Calculated properties

heavily Pb-doped 4H-SiC (P6_3mc) with 6.25% substitution on the C sublattice (3.0×10²¹ cm⁻³), dopants: neutral and periodic, site: hexagonal, neighbors: 4 Si, lattice: undoped r2SCAN, site symmetry: 3m, SOC: off by HSE06 on r2SCAN geometries (remark: not checked against measurements; the structure may be peculiar to so small a cell; another form is close in energy, and other methods may prefer it; the doped cell is a semimetal) -> ratio of doped to pristine conduction band velocity where E$_{F}$ would lie with one electron per dopant, corrected for the array's zone folding 0.93, Bloch spectral weight of the unfolded CB where E$_{F}$ would lie if each dopant donated one electron 73 %, lead admixture in the conduction band at the level reached if each dopant gave one electron 5.4 %, contribution of the replaced host atom to the conduction band before doping, at the Fermi level for one electron per dopant 1.5 %
reaction Al(CH3CH(CH2)CH3)3Cl* + Ni(tmeda)Cl* → Ni(CH3CH(CH2)CH3)(tmeda)Cl* + Al(CH3CH(CH2)CH3)2Cl* on Al-terminated Ni2Al3(10-11), tmeda: tetramethylethylenediamine by harmonic transition-state theory on RPBE//rev-vdW-DF2 (remark: only an estimate, as no saddle converged; further bonds break past the saddle) -> log10 of the forward rate constant in s⁻¹ at 200 °C, per site at unit coverages -19.2, log10 of the forward rate constant in s⁻¹ at 300 °C, per site at unit coverages -13.7, log10 of the forward rate constant in s⁻¹ at 400 °C, per site at unit coverages -9.9, log10 of the reverse rate coefficient in s⁻¹ per surface site at 300 °C, for unit coverages of the reacting species 7.3
loss of H⁺ from [Cr(CH$_{3}$N$_{5}$)(OH)(H$_{2}$O)$_{4}$]²⁺ to form [Cr(CH$_{3}$N$_{5}$)(OH)$_{2}$(H$_{2}$O)$_{3}$]⁺ in aqueous solution, ligand, in any protonation state: 5-aminotetrazolate by r2SCAN-D4/SMD//B3LYP-D4 with no outer waters and a literature proton hydration energy (remark: the same calculation in ωB97M-V/SMD missed its lab check; the method's mean absolute error on like measurements is 4.0 log units) -> acid dissociation exponent at 25 °C 1.3
(2×1)-reconstructed Si(001) slab with the remaining surface sites capped by Cl atoms, reaction I* + H* → HI(g) (recombinative desorption) at the two atoms of one dimer (Ge-I and Ge-H), 2.36 nm² surface cell by HSE06-D3(BJ)//r2SCAN+rVV10 (remark: r2SCAN+rVV10 missed its lab check on barriers) -> reaction barrier 1.71 eV, E(TS) − E(adsorbed products) 0.11 eV, overall barrier height including desorption, max(E$_{j}$ − E$_{i}$) over all states i and later states j 2.49 eV
wurtzite AlN [P63mc], Ca on Al's site next to Hf on Al's site, charge -1, spin 1/2, about C1 symmetry, nucleus: Al with 4 N at 1.89 to 1.92 Å, 2.99 Å from the atom with the most spin by r2SCAN on HSE06 geometries -> ²⁷Al quadrupolar coupling constant -1.75 MHz, Voronoi spin population of the atom 0.109 electrons
clean wz-ZnO(10$\bar{1}$0) surface, surface Zn atom (bonded to 3 O, and to N of the adsorbate; 0.1 Å above the adsorbate-free surface's top heavy atom; one of 2 alike) beside the adsorbed product of the step N2H4 → NHNH2* + H* (N2H4 dissociates at a bond to H), coverage = 0.75/nm2 by PBEsol ΔSCF on r2SCAN+rVV10 geometries (remark: its calibration, in a metal, may not carry over; the product may have lower forms) -> Zn 2p3/2 BE (vs. E$_{vac}$ of the adsorbate-free surface, one-point calibration to experiment) 1026.11 eV
amorphous InGaZnO_x (In/Ga/Zn molar ratio 5/1/6), Ga atom (neighbours O at 1.85, 1.86 and 1.93 Å; H at 1.58 Å; nearest metal In at 3.05 Å; 1.58 Å from the defect) at an O vacancy holding one H (charge +1; as H on metal; the missing O was bonded to 2 In and 1 Ga; nearest metals Ga at 1.8 Å, In at 2.5 Å, In at 2.5 Å, Zn at 3.2 Å and In at 3.6 Å) by r2SCAN ΔSCF (remark: not checked against measurements; a learned potential made the glass; without the cell's charged background, about 0.2 eV higher per unit of positive charge) -> Ga 2p BE shift vs. mean Ga BE of the defect-free film 0.13 eV
I-adsorbed Nb(110) (θ = 9.8 I/nm², initially adsorbate-free surface), surface unit cell of 0.92 nm² by r2SCAN+rVV10 (remark: a rebuilt layer, which a real surface needn't reach; from a provisional projection) -> mean I-Nb ICOHP for added I bonded to 2 Nb -2.30 eV, ICOBI_avg (I–Nb) for added I with 2 I–Nb bonds 0.44
antiferrodistortive STO, Pd substitutional on Ti, total spin moment of 0 μB in the 0 charge state and 1 μB in the -1 charge state by DFT-r2SCAN (remark: depends on the cell's size; may include a distortion of the host itself; such barriers missed their lab check, and real ones can be far lower) -> classical electron capture barrier at charge 0 from the configuration coordinate diagram 0.07 eV, classical barrier for hole capture at charge state -1 (configuration-coordinate diagram) 0.16 eV
gaseous BCl(NMe3), name: chloro(trimethylamine)boron by binary-encounter-Bethe (BEB) theory on G0W0 levels//ωB97X-D3(BJ) (remark: not checked against measurements) -> electron energy E$_{max}$ at peak ionization cross section 70 eV
EtOH adsorbed on bare amorphous Al2O3, molecular adsorption, coverage 0.90 nm⁻² by r2SCAN+rVV10 (remark: one small patch, and a learned potential made the glass; at best metastable, as a reacted form is lower in r2SCAN+rVV10) -> distortion energy of the surface on adsorption 0.29 eV, deformation energy of the adsorbate 0.06 eV, interaction energy of the strained adsorbate and surface in the distortion/interaction analysis -1.93 eV, E$_{ads}$,nl (nonlocal dispersion part of the adsorption energy) -0.20 eV
amorphous InGaZnO_x (In/Ga/Zn molar ratio 2/1/2), In atom (bonded to 5 O; to 4 O without the defect; 3.53 Å from the defect) at an O vacancy holding one H (charge +1; as H on metal; the missing O was bonded to 2 In and 1 Zn; nearest metals In at 2.0 Å, Zn at 2.1 Å, In at 2.1 Å, Zn at 2.9 Å and Ga at 3.6 Å) by DFT-r2SCAN (remark: not checked against measurements; a learned potential made the glass; without the cell's charged background, about 0.2 eV higher per unit of positive charge; with the core hole its sign may differ) -> initial-state In 1s core-level binding energy shift relative to the In average in the defect-free film -0.28 eV, initial-state In 1s core-level binding energy shift relative to the same atom in the defect-free structure 0.05 eV